DFT results

r2SCAN+U gives CeCr$_{2}$VO$_{6}$ (No. 146) an atomic volume of 11 A^3/atom.
r2SCAN+rVV10 gives K$_{5}$SnSb$_{3}$ (No. 14) an average volume of potassium atoms by Bader partitioning of 25.2 Å^3, an average volume of tin atoms by Bader partitioning of 29.8 Å^3 and an average volume of antimony atoms by Bader partitioning of 60.9 Å^3.
r²SCAN predicts that PuH2 (Fm-3m) has a shortest Pu–H distance of 2.31 Å.
r²SCAN predicts that SrY$_{12}$Ni$_{6}$ (No. 204) has an Y 4d PDOS per atom integrated over occupied states of 2.1, an occupied Y 4d band center relative to the Fermi level of -1.54 eV, a Ni 3d PDOS per atom integrated over occupied states of 8.9 and an occupied Ni 3d band center relative to the Fermi level of -2.13 eV.